Within DFT-r2SCAN, Ta2Pd9Ag (space group P4/mmm) is found to have a states at Fermi level with spin-orbit coupling of 0.20 per eV per atom.